the reaction MoO(OH)I2* → MoOI2* + OH* on Mo(111) by harmonic transition-state theory on r2SCAN+rVV10//rev-vdW-DF2 (remark: the same calculation in rev-vdW-DF2 missed its lab check on barriers; the barrier may be far too high, as the path may not begin at the reactant's lowest pose; only an estimate, as no saddle converged) -> base-10 logarithm of the forward reaction rate constant in s⁻¹ at 200 °C 1.5, base-10 logarithm of the forward reaction rate constant in s⁻¹ at 300 °C 3.5, base-10 logarithm of the forward reaction rate constant in s⁻¹ at 400 °C 4.9
reaction Ru(dmbd)(CO)3* → Ru(CO)3* + dmbd* on Ru(0001) precovered with 3.8 NH per nm², 1.59 nm² cell, dmbd: 2,3-dimethylbutadiene by harmonic transition-state theory on rev-vdW-DF2 (remark: this method missed its lab check on clean surfaces' barriers; a lower path may have been missed; only an estimate, as no saddle converged; may be too fast, as any rise to the separated fragments isn't counted) -> base-10 logarithm of the forward reaction rate constant in s⁻¹ at 200 °C -5.7, base-10 logarithm of the forward reaction rate constant in s⁻¹ at 300 °C -2.3, base-10 logarithm of the forward reaction rate constant in s⁻¹ at 400 °C 0.0, log10(reaction probability per collision from the gas) at 300 °C, site blocking by the layer ignored 0.0